Relaxed structures from a DFT study of interstitial H in amorphous In2O3 (in cells of 150 atoms)

They can include metastable forms and reference structures, such as a clean host or a free molecule. Learned potentials proposed many of the starting structures, and made any amorphous part.

A periodic cell (1 H, 60 In and 90 O atoms, charge -1), relaxed in HSE06:
151
Lattice="12.582 0 0 0 12.582 0 0 0 12.582" pbc="T T T"
O 6.131 0.884 0.083
O 10.707 1.071 0.106
In 6.182 5.755 0.237
In 3.522 8.069 0.317
O 7.683 8.407 0.416
In 4.998 11.489 0.447
O 3.058 12.34 0.351
O 10.804 3.674 0.493
O 0.371 9.861 0.465
In 11.507 11.767 0.494
In 8.669 3.831 0.622
In 9.541 6.883 0.743
O 6.322 3.692 0.823
O 11.814 6.514 0.809
O 4.127 5.975 0.928
O 8.893 11.51 0.983
O 1.274 4.516 1.071
O 4.836 9.525 1.401
O 8.421 2.011 1.631
O 1.214 1.716 1.73
In 5.589 1.98 1.805
In 11.654 2.337 1.808
O 9.946 8.778 1.833
In 1.094 6.545 2.007
O 9.055 5.356 2.057
O 2.289 8.306 2.075
O 6.479 6.412 2.16
In 6.584 8.518 2.281
O 4.851 12.468 2.37
O 11.407 11.332 2.485
In 2.695 0.356 2.634
In 0.428 9.778 2.635
O 3.738 2.374 2.843
O 2.116 10.957 2.855
In 1.868 3.515 3
In 9.108 11 2.971
In 4.444 6.13 3.053
O 12.365 3.636 3.347
O 2.452 5.546 3.298
In 3.593 9.501 3.331
O 7.034 10.308 3.308
O 10.732 1.387 3.4
O 12.423 7.87 3.35
In 8.626 1.871 3.632
O 6.412 1.793 3.717
O 4.958 8.026 3.695
In 7.93 5.633 3.799
In 10.269 8.13 3.807
O 8.047 7.783 3.923
In 5.986 12.133 4.098
O 8.286 12.524 4.245
O 5.611 4.909 4.263
In 11.934 12.567 4.268
O 1.434 0.473 4.558
O 8.909 3.669 4.564
O 10.096 6.15 4.623
In 4.921 2.921 4.749
O 9.556 10.009 4.733
O 12.525 10.565 4.676
In 11.189 4.381 4.847
O 4.058 11.039 4.798
O 2.63 3.28 5.063
O 2.227 8.841 5.129
In 7.249 9.216 5.256
In 0.487 7.596 5.423
O 0.305 5.542 5.489
In 1.861 10.975 5.525
O 4.64 1.098 5.849
O 11.153 8.259 5.913
O 6.611 11.163 5.933
O 7.792 5.692 6.055
O 10.684 12.498 6.12
In 2.445 1.544 6.229
In 5.636 5.711 6.321
O 5.608 7.964 6.349
In 11.031 10.325 6.327
In 1.964 4.721 6.39
O 3.55 5.999 6.436
In 8.4 12.4 6.387
In 9.523 6.921 6.508
O 5.912 3.625 6.553
In 8.143 3.638 6.582
O 10.739 3.579 6.784
In 3.375 8.018 6.767
In 4.658 11.505 6.827
O 7.623 1.649 6.905
O 8.325 8.548 6.974
O 2.64 12.253 7.063
O 0.372 10.882 7.218
O 0.7 1.691 7.547
O 1.184 7.692 7.47
In 11.221 1.552 7.619
O 3.586 9.87 7.576
In 5.421 1.914 7.76
O 3.363 2.822 7.766
H 9.489 1.201 8.123
In 6.69 8.056 8.129
O 8.537 11.39 8.146
O 0.918 4.61 8.217
O 5.992 6.04 8.438
O 10.264 6.499 8.369
O 10.865 9.649 8.536
O 5.477 12.427 8.474
In 0.418 9.358 8.573
O 8.623 4.096 8.652
In 11.152 4.621 8.691
In 1.234 12.431 8.654
O 3.264 7.529 9.118
O 11.707 0.125 9.305
In 1.957 3.059 9.291
O 5.8 9.497 9.318
In 1.308 6.41 9.386
In 8.533 2.121 9.51
O 6.385 2.299 9.532
O 10.842 2.736 9.557
In 9.777 8.163 9.611
In 3.657 9.563 9.603
In 10.05 11.368 9.621
In 6.948 11.488 9.611
O 1.728 10.68 9.748
O 7.814 7.392 9.822
In 7.603 5.322 9.923
In 4.517 6.096 9.888
O 2.197 1.136 10.035
O 0.451 8.137 10.156
O 2.764 4.961 10.263
O 12.117 5.55 10.344
O 8.517 9.836 10.424
O 8.549 0.168 10.493
In 11.801 1.518 10.946
O 5.797 4.789 10.913
In 6.667 8.836 11.196
O 0.729 2.985 11.294
In 5.848 2.698 11.475
O 8.17 2.681 11.505
O 5.186 7.384 11.538
O 10.832 10.745 11.465
O 10.321 7.969 11.638
O 3.427 9.753 11.638
O 6.26 10.886 11.553
In 1.763 10.97 11.863
O 0.514 0.058 11.991
O 8.247 5.606 12.009
In 12.435 8.036 12.072
In 2.133 1.532 12.177
O 3.76 2.87 12.195
In 12.284 4.732 12.199
O 1.787 6.898 12.349
In 2.873 4.782 12.372
In 8.395 0.737 12.544
In 9.267 9.757 12.455

A periodic cell (1 H, 60 In and 90 O atoms, charge -1), relaxed in r2SCAN:
151
Lattice="12.582 0 0 0 12.582 0 0 0 12.582" pbc="T T T"
In 8.393 0.622 0.026
O 10.661 1.011 0.032
O 6.208 0.839 0.245
O 1.72 7.349 0.177
In 6.205 5.793 0.348
O 2.999 12.122 0.26
O 7.614 8.498 0.425
O 10.67 3.707 0.542
In 9.707 6.508 0.537
In 3.687 8.04 0.482
O 0.274 9.855 0.583
In 4.989 11.511 0.553
In 11.524 11.706 0.551
In 8.509 3.758 0.739
O 11.855 6.299 0.736
O 4.11 5.76 0.811
O 6.365 3.678 0.889
O 9.203 11.473 0.95
O 1.326 4.504 1.059
O 10.174 8.298 1.387
O 4.91 9.598 1.477
O 1.836 1.792 1.633
In 5.201 2.078 1.735
O 8.722 1.965 1.814
In 10.949 2.118 1.869
In 1.216 6.546 2.049
O 8.831 5.348 2.07
O 6.256 6.604 2.288
In 6.704 8.751 2.312
O 0.076 12.214 2.253
O 4.476 0.098 2.4
O 3.243 7.601 2.549
In 2.301 12.531 2.471
O 2.283 10.473 2.719
O 4.032 3.424 2.834
In 0.287 9.98 2.766
In 1.768 3.374 2.985
In 4.247 5.738 2.977
O 10.789 10.176 2.978
In 9.181 11.398 3.116
O 7.144 10.954 3.175
O 0.046 7.884 3.269
O 10.313 0.665 3.354
In 10.39 8.146 3.439
O 12.111 2.993 3.47
O 2.149 5.384 3.529
O 6.271 1.744 3.602
In 3.757 9.33 3.622
In 7.819 5.859 3.817
O 8.261 8.12 3.842
In 8.387 1.769 3.906
O 5.666 8.809 4.135
In 5.613 12.28 4.142
In 12.137 0.246 4.29
O 5.655 5.053 4.413
O 10.051 6.234 4.46
O 1.625 0.449 4.567
O 8.925 3.67 4.566
In 11.042 4.385 4.72
In 4.971 3.021 4.757
O 0.055 10.764 4.759
O 3.95 11.087 4.948
O 2.521 3.183 5.05
O 2.239 8.764 5.228
In 7.304 9.558 5.194
O 9.181 10.793 5.268
O 0.075 5.563 5.428
In 0.4 7.623 5.391
O 11.053 8.485 5.64
In 1.915 10.909 5.728
O 4.667 1.195 5.845
O 6.534 11.448 5.934
O 10.934 0.167 6.122
O 7.824 5.807 6.083
In 8.457 0.021 6.205
In 1.788 4.733 6.204
In 2.475 1.524 6.264
In 9.498 7.158 6.329
In 11.081 10.526 6.261
In 5.61 5.622 6.459
O 3.467 5.821 6.514
O 6.223 3.457 6.587
O 5.363 7.76 6.552
In 8.397 3.74 6.668
O 10.713 3.705 6.77
In 3.262 7.864 6.909
O 8.19 8.725 7.003
In 4.666 11.453 6.978
O 2.696 12.292 7.214
O 0.391 10.86 7.317
O 8.847 1.705 7.505
O 1.04 7.648 7.479
O 0.723 1.739 7.641
In 11.172 1.663 7.57
O 3.486 9.829 7.606
H 8.47 10.456 7.705
O 3.394 2.874 7.788
In 5.279 1.991 7.879
O 8.505 11.381 8.046
O 0.875 4.614 8.146
In 6.581 8.026 8.143
O 10.332 6.646 8.161
O 10.788 9.685 8.465
O 5.541 12.531 8.518
O 5.917 5.918 8.555
In 11.025 4.703 8.678
In 0.318 9.304 8.656
In 1.198 12.414 8.727
O 8.742 4.263 8.775
O 11.599 0.123 9.215
In 1.857 3.038 9.218
O 3.186 7.446 9.159
O 5.758 9.574 9.316
In 1.207 6.341 9.373
O 6.464 2.414 9.509
O 10.784 2.671 9.506
In 9.702 8.145 9.499
In 8.605 2.192 9.576
In 3.589 9.505 9.644
In 10.074 11.31 9.715
In 6.92 11.533 9.708
O 7.729 7.42 9.815
O 1.677 10.623 9.788
O 2.318 1.135 9.987
In 7.479 5.334 9.961
In 4.422 6.035 10.02
O 12.055 5.435 10.346
O 0.48 8.081 10.255
O 8.586 0.165 10.431
O 2.663 4.889 10.397
O 8.501 9.878 10.394
In 11.79 1.444 10.904
O 5.716 4.728 11.03
In 6.626 8.893 11.218
O 0.736 2.884 11.271
O 10.298 7.795 11.432
In 5.962 2.637 11.505
O 10.934 10.592 11.469
O 8.173 2.557 11.609
O 5.219 7.366 11.59
O 6.264 10.951 11.616
O 3.45 9.629 11.672
O 0.49 12.555 11.841
In 1.697 10.757 11.901
O 8.181 5.524 11.993
In 2.159 1.339 12.107
In 12.31 4.552 12.217
In 12.318 8.036 12.181
O 3.953 2.552 12.318
In 2.979 4.388 12.431
In 9.359 9.582 12.483

A periodic cell (1 H, 60 In and 90 O atoms, charge -1), relaxed in HSE06:
151
Lattice="12.582 0 0 0 12.582 0 0 0 12.582" pbc="T T T"
In 8.393 0.634 0.031
O 10.69 1.056 0.038
O 1.755 7.333 0.197
O 2.996 12.117 0.248
O 6.208 0.845 0.258
In 6.196 5.799 0.358
O 7.57 8.62 0.425
O 10.612 3.796 0.483
In 3.7 8.053 0.498
O 0.281 9.835 0.55
In 4.984 11.521 0.532
In 9.766 6.426 0.561
In 11.526 11.739 0.552
In 8.453 3.763 0.742
O 11.898 6.308 0.728
O 4.12 5.718 0.839
O 6.325 3.672 0.901
O 9.209 11.503 0.949
O 1.321 4.482 1.034
O 10.056 8.219 1.438
O 4.906 9.621 1.467
O 1.875 1.779 1.657
In 5.168 2.069 1.749
O 8.739 1.989 1.818
In 10.908 2.207 1.834
O 8.807 5.316 2.092
In 1.235 6.538 2.052
O 0.105 12.16 2.237
O 6.256 6.626 2.281
In 6.694 8.766 2.314
O 4.483 0.085 2.388
In 2.314 12.506 2.471
O 3.287 7.591 2.559
In 0.29 9.962 2.733
O 2.284 10.454 2.732
O 10.787 10.154 2.916
O 4.05 3.344 3.002
In 1.719 3.364 2.992
In 4.262 5.714 2.992
In 9.215 11.406 3.107
O 7.19 10.952 3.175
O 10.365 0.667 3.305
O 0.055 7.884 3.26
O 12.032 3.126 3.353
O 2.187 5.359 3.476
In 10.382 8.151 3.459
O 6.354 1.668 3.554
In 3.754 9.321 3.631
In 7.83 5.903 3.825
In 8.467 1.749 3.922
O 8.25 8.129 3.859
O 5.675 8.873 4.137
In 5.643 12.23 4.095
In 12.144 0.183 4.265
O 5.719 5.068 4.411
O 10.031 6.251 4.48
O 1.624 0.363 4.558
O 8.961 3.64 4.611
In 5.235 2.99 4.742
In 11.05 4.419 4.731
O 0.036 10.716 4.747
O 3.959 11.102 4.935
O 1.951 3.117 5.077
O 2.248 8.781 5.24
In 7.334 9.584 5.181
O 9.212 10.809 5.267
O 0.059 5.638 5.412
In 0.395 7.677 5.39
O 11.041 8.495 5.655
In 1.907 10.928 5.695
O 4.643 1.28 5.815
O 6.534 11.462 5.911
O 10.979 0.176 6.115
O 7.837 5.802 6.103
In 8.463 0.028 6.201
In 2.474 1.541 6.223
In 1.735 4.769 6.211
In 11.091 10.535 6.276
O 3.456 5.811 6.444
In 9.494 7.165 6.355
In 5.612 5.617 6.468
O 6.265 3.458 6.616
O 5.352 7.728 6.562
In 8.437 3.75 6.69
O 10.736 3.728 6.797
In 3.263 7.854 6.906
In 4.658 11.438 6.95
O 8.171 8.729 6.983
O 2.697 12.305 7.177
O 0.402 10.85 7.306
O 8.87 1.707 7.518
O 1.05 7.66 7.475
In 11.18 1.66 7.58
O 3.512 9.819 7.613
O 0.719 1.717 7.701
H 8.462 10.46 7.709
O 3.383 2.867 7.761
In 5.256 1.99 7.88
O 8.499 11.381 8.046
In 6.584 8.023 8.132
O 0.898 4.623 8.163
O 10.297 6.644 8.193
O 10.8 9.681 8.501
O 5.546 12.524 8.461
O 5.916 5.92 8.565
In 11.005 4.702 8.707
In 0.327 9.306 8.652
In 1.219 12.415 8.713
O 8.725 4.255 8.81
O 3.2 7.43 9.148
O 11.586 0.105 9.227
In 1.857 3.019 9.198
O 5.761 9.55 9.308
In 1.224 6.334 9.368
O 6.433 2.356 9.527
O 10.771 2.662 9.509
In 9.711 8.149 9.545
In 8.585 2.186 9.582
In 3.594 9.489 9.639
In 10.061 11.304 9.742
In 6.907 11.55 9.685
O 7.734 7.429 9.805
O 1.677 10.627 9.775
O 2.323 1.138 9.999
In 7.485 5.36 9.979
In 4.437 6.042 10.037
O 0.5 8.069 10.238
O 12.07 5.429 10.342
O 8.569 0.165 10.437
O 2.684 4.892 10.402
O 8.507 9.874 10.411
In 11.798 1.435 10.885
O 5.734 4.729 11.031
In 6.624 8.918 11.208
O 0.728 2.871 11.267
In 5.947 2.634 11.516
O 10.326 7.794 11.469
O 10.902 10.615 11.509
O 6.182 10.972 11.545
O 8.149 2.554 11.616
O 5.223 7.368 11.61
O 3.411 9.598 11.655
O 0.492 12.558 11.841
In 1.693 10.764 11.885
O 8.166 5.551 12.019
In 2.155 1.34 12.116
In 12.317 4.545 12.203
In 12.367 8.014 12.159
O 3.944 2.56 12.342
In 2.974 4.398 12.424
In 9.378 9.56 12.531

A periodic cell (60 In and 90 O atoms), relaxed in r2SCAN:
150
Lattice="12.582 0 0 0 12.582 0 0 0 12.582" pbc="T T T"
O 6.33 0.848 0.208
O 1.76 7.481 0.229
O 3.084 12.166 0.255
In 6.31 5.777 0.383
O 7.705 8.465 0.418
In 5.063 11.479 0.43
O 10.852 3.718 0.498
In 9.76 6.585 0.519
In 3.759 8.07 0.468
In 11.494 11.731 0.488
In 8.711 3.77 0.618
O 11.936 6.322 0.716
O 0.284 10.005 0.652
O 4.201 5.755 0.839
O 6.547 3.646 0.947
O 1.411 4.453 1.007
O 9.297 11.473 0.953
O 10.331 8.376 1.349
O 4.969 9.613 1.467
O 1.617 1.67 1.613
O 9.05 1.942 1.711
In 5.297 2.059 1.676
In 11.264 2.099 1.678
O 8.94 5.34 2.027
In 1.272 6.506 2.007
O 4.661 0.054 2.322
O 6.344 6.614 2.312
In 6.797 8.783 2.307
O 11.552 0.168 2.429
In 2.567 12.579 2.495
O 3.316 7.622 2.551
O 2.306 10.545 2.608
O 4.039 3.273 2.775
In 0.373 9.903 2.821
In 1.867 3.273 3.005
In 4.297 5.769 2.986
O 7.282 10.862 3.042
O 10.916 10.164 3.112
In 9.306 11.42 3.142
O 0.141 7.842 3.271
O 2.218 5.321 3.434
In 10.475 8.127 3.424
O 6.28 1.722 3.609
In 8.253 2.219 3.553
O 12.09 2.819 3.599
In 3.832 9.373 3.558
In 7.913 5.88 3.786
O 8.355 8.081 3.815
In 5.843 12.142 3.995
O 5.748 8.888 4.135
O 8.868 0.493 4.341
In 12.295 0.51 4.348
O 1.761 0.815 4.319
O 5.67 4.996 4.372
O 10.182 6.224 4.445
O 8.951 3.807 4.552
In 11.135 4.375 4.73
O 0.285 10.995 4.67
In 4.957 2.999 4.757
O 3.987 11.158 4.826
O 2.7 3.254 5.074
O 2.319 8.716 5.179
In 7.42 9.472 5.255
O 9.292 10.63 5.298
O 0.221 5.475 5.409
In 0.51 7.523 5.396
O 11.213 8.447 5.609
In 2.037 10.754 5.819
O 6.641 11.46 5.846
O 4.714 1.19 5.902
O 11.094 0.191 6.036
O 7.879 5.802 6.037
In 11.219 10.499 6.139
In 2.542 1.548 6.232
In 1.902 4.69 6.315
In 9.611 7.126 6.311
In 8.605 12.409 6.315
In 5.682 5.611 6.425
O 3.547 5.843 6.478
O 5.451 7.749 6.524
O 6.268 3.452 6.551
O 10.761 3.724 6.738
In 8.431 3.764 6.66
In 3.366 7.868 6.907
In 4.747 11.572 6.856
O 8.265 8.571 6.987
O 2.701 12.297 7.125
O 8.883 1.721 7.346
O 0.449 10.769 7.274
In 11.225 1.686 7.497
O 1.135 7.636 7.489
O 3.567 9.886 7.503
O 0.781 1.761 7.551
O 3.429 2.912 7.798
In 5.322 2.012 7.878
O 10.411 6.625 8.148
In 6.652 7.989 8.139
O 8.573 11.478 8.132
O 0.931 4.618 8.186
O 10.863 9.628 8.436
O 5.965 5.874 8.547
O 5.541 12.533 8.503
In 11.078 4.698 8.667
In 0.339 9.272 8.688
In 1.234 12.398 8.651
O 8.798 4.235 8.755
O 11.681 0.102 9.119
O 3.284 7.489 9.147
In 1.906 3.034 9.229
O 5.802 9.533 9.292
O 10.841 2.65 9.417
In 1.286 6.37 9.389
In 8.659 2.129 9.486
O 6.53 2.445 9.475
In 9.725 8.146 9.456
In 3.657 9.569 9.586
In 10.095 11.291 9.599
In 7.019 11.495 9.581
O 7.776 7.374 9.819
O 1.736 10.639 9.76
O 2.312 1.103 9.96
In 7.531 5.287 9.954
In 4.502 6.062 10.031
O 12.11 5.473 10.308
O 0.609 8.11 10.321
O 8.638 0.179 10.437
O 2.735 4.926 10.419
O 8.553 9.831 10.391
In 11.881 1.413 10.787
O 5.768 4.719 11.076
O 0.791 2.882 11.213
In 6.699 8.875 11.194
O 10.361 7.801 11.401
O 10.992 10.595 11.381
In 6.071 2.629 11.486
O 8.256 2.599 11.53
O 6.366 10.95 11.541
O 5.284 7.364 11.618
O 3.536 9.689 11.647
In 1.761 10.779 11.895
O 0.539 12.553 11.899
O 8.264 5.534 11.974
In 2.192 1.35 12.088
In 12.436 4.612 12.146
In 12.339 8.122 12.217
O 4.026 2.519 12.32
O 10.694 1.027 12.413
In 3.107 4.382 12.431
In 9.404 9.607 12.421
In 8.501 0.612 12.523
